compound	symmetry	case	method	remark	result
β-gallium oxide	-	complex formed by a tin-on-gallium substitution and a carbon-on-oxygen substitution, charge +1, on the O site with 3 Ga at 1.84 to 1.94 Å and the Ga site with 6 O at 1.94 to 2.07 Å, atom: Ga with 3 O at 1.85 to 1.89 Å and 1 C at 1.94 Å, 1.9 Å from the defect	r2SCAN	-	QTAIM atomic charge of Ga in the ground state 1.73 e; shift in the QTAIM atomic charge of Ga from its value in the defect-free crystal -0.18 e
zinc-blende gallium phosphide	-	tungsten-on-gallium substitution, charge -1, atom: Ga with 4 P at 2.36 to 2.37 Å, 3.9 Å from the defect	r2SCAN	-	QTAIM atomic charge of Ga in the ground state 0.77 e; shift in the QTAIM atomic charge of Ga from its value in the defect-free crystal -0.03 e
clean GaAs(110)	-	surface Ga atom (bonded to 3 As, and to N of the adsorbate; 0.1 Å above the adsorbate-free surface's top heavy atom) beside the adsorbed product of the step SiH3(NiPr2) → SiH3* + NiPr2*, coverage 0.74 × 10¹⁴ cm⁻²	r2SCAN on r2SCAN+rVV10 geometries	the product may have lower forms	atoms-in-molecules (AIM) charge on Ga in the ground state 1.02 e; q_Bader(Ga) with the core hole (hole charge included) 1.03 e
clean GaN(10-10)	-	surface Ga atom (bonded to H and 3 N; 0.2 Å above the adsorbate-free surface's top heavy atom) beside the adsorbed product of the step H2 → H* + H* (H2 dissociates at a bond to H), coverage 1.01 × 10¹⁴ cm⁻²	r2SCAN on r2SCAN+rVV10 geometries	the product may have lower forms	atoms-in-molecules (AIM) charge on Ga in the ground state 1.46 e; q_Bader(Ga) with the core hole (hole charge included) 1.78 e
hexagonal tantalum nitride	P-6m2	one added atom of gallium, N-site kick-out, with the displaced N kept in the cell	r2SCAN	-	QTAIM atomic charge q(Ga) -0.43 e; local magnetic moment on Ga 0 μB; trace of the relaxation volume tensor 22.7 Å^3; shortest Ga-N interatomic distance 1.86 Å; shortest Ga-Ta interatomic distance 2.38 Å
cubic zirconium nitride	Fm-3m	vacancy-mediated gallium diffusion, occupying the N lattice site, associated with a missing N atom	r2SCAN	-	Bader charge of Ga in the lowest-energy configuration -1.60 e; local magnetic moment on Ga in the most stable configuration 0 μB; defect-induced volume change upon relaxation, lowest-energy state 14.4 Å^3; nearest gallium-zirconium separation in the lowest-energy state 2.43 Å
alpha-Al2O3	R-3c	Ga on Al's site next to Y on Al's site, charge -2, atom: Ga with 6 O at 2.00 to 2.57 Å, part of the defect	r2SCAN	-	QTAIM atomic charge of Ga in the ground state 0.87 e
TiC	Fm-3m	Ga migration by the vacancy mechanism, on C's site, paired with a vacancy of C	r2SCAN	-	QTAIM (Bader) net atomic charge of Ga at the saddle point -0.33 e; local magnetic moment on Ga in the transition state 0 μB; defect relaxation volume in the saddle-point configuration 17.8 Å^3; shortest Ga–C separation in the transition-state geometry 2.00 Å; shortest Ga–Ti separation in the transition-state geometry 2.37 Å
bixbyite In2O3	Ia-3	Ga on In's site next to Zr on In's site, charge +1, on the In site with 6 O at 2.18 Å and the In site with 6 O at 2.13 to 2.23 Å, atom: Ga with 6 O at 2.02 to 2.11 Å, part of the defect	r2SCAN	-	QTAIM atomic charge of Ga in the ground state 1.96 e